1. polar orthorhombic (Pca21) ZrO2, (111) film at 0% biaxial strain, lowest unconstrained path found for polarization reversal in 32 formula units: r2SCAN+rVV10 (remark: not checked against measurements) transition-state energy for polarization switching, relative to the initial polar state 42.4 meV per formula unit
2. Ru(10-15) surface step from RuO(acac)* to Ru(acac)* + O*, acac: acetylacetonate: RPBE//rev-vdW-DF2 (remark: this method puts whole depositions too far uphill) reaction energy at infinite separation of the adsorbed species -0.35 eV
3. amorphous SiO2 with 4.1 OH per nm², reaction O-H* + Ru(chd)(CO)3 → O-Ru(CO)3(chd·H)* (Ru(chd)(CO)3 = tricarbonyl(1,3-cyclohexadiene)ruthenium) at a full inhibitor layer of trimethoxy(propyl)silane (bound by Si(nPr)(OMe)3 + H* → SiC5H13O2* + CH4O; 2.8 per nm²), 1.45 nm² cell: ωB97M-V//r2SCAN+rVV10 (remark: not checked against measurements; from a constrained structure, not a true saddle; one patch of a glass that a learned potential made; the slab has a lower form) apparent activation energy relative to the separated reactants 5.13 eV, activation barrier relative to the adsorbed state 5.79 eV, change in transition-state energy due to the inhibitor (inhibited − uninhibited, most favorable site on each) 5.24 eV
4. gallium(III) phosphide, gallium vacancy (V_Ga), in its lowest form at each charge: DD-r2SCAN (remark: not checked against measurements) V_rel (q = -2, EF = VBM) -9.9 Å³, relaxation volume in charge state -2 with the Fermi level at the conduction band minimum -4.2 Å³, strain derivative of the defect formation energy, dE_f/dε, for biaxial tension in the (001) plane, q = -2, EF at the VBM 64 meV/%, lowest slope of formation energy vs. tensile strain among defect orientations, uniaxial stress along [110], charge -2, Fermi level at the valence band maximum 10 meV/%, maximum strain derivative of the defect formation energy over orientations, uniaxial tension along [110], charge state -2, Fermi level at the VBM 53 meV/%